DFT results

Q: What does PBEsol on HSE06 geometries give for Al at the Si position paired with Sc at the Si position in 4H-SiC (P63mc, No. 186) (4H polytype, charge -1, spin 1/2, on the hexagonal site of Si and the quasi-cubic site of Si, about Cs symmetry, nucleus: C with 2 Si at 1.83 Å, 1 Al at 1.99 Å and 1 Sc at 2.14 Å, with the most spin)?
A: The carbon-13 contact hyperfine coupling is 37.1 MHz, the ¹³C anisotropic hyperfine parameter b (A∥ = a + 2b) is 40.8 MHz and the Voronoi spin population of the atom is 0.437 electrons.

Task: estimate the r2SCAN on HSE06 geometries result for Mo on a lattice site in C (Fd-3m, No. 227) (charge +1, spin 1/2, about C2v symmetry, nucleus: C with 4 C at 1.52 to 1.55 Å, 3.91 Å from the atom with the most spin, mean of 4 alike) (remark: in a test radical the isotropic part was over 25% off the all-electron value).
Answer: carbon-13 contact hyperfine coupling 2.49 MHz and ¹³C anisotropic hyperfine parameter b (A∥ = a + 2b) 0.64 MHz